* Ga2Al6N6AsP (Cm): r2SCAN GaAl₃N₃As–GaAl₃N₃P mixing energy (Pm endmembers as reference) 1.347 meV per atom